Simulation summary

Mg7TcBe8Si16P32 [P1] / r²SCAN / mean atomic volume 18.6 Å³/atom
Sc5Ni4Ge6 [Immm] / r2SCAN+rVV10 / mean atomic volume 16.0 Å³/atom
KCu7P16 [P1] / r²SCAN / mean atomic volume 17.6 Å³/atom
AgZn$_{7}$Hf$_{8}$F$_{48}$ [P-1] / PBE0 / mean atomic volume 16.3 Å³/atom
ordered Pb$_{9}$Zr$_{0.5}$Ti$_{0.5}$O$_{11}$ [I4] / HSE06+D3 / mean atomic volume 17.7 Å³/atom
TiIrGe [Ima2] / r²SCAN / mean atomic volume 15.1 Å³/atom
Bi$_{15}$InV$_{16}$O$_{64}$ [I-4m2] / GGA-PBEsol / mean atomic volume 14.1 Å³/atom
AgPN$_{2}$ [I-42d] / HSE06 / mean atomic volume 11.0 Å³/atom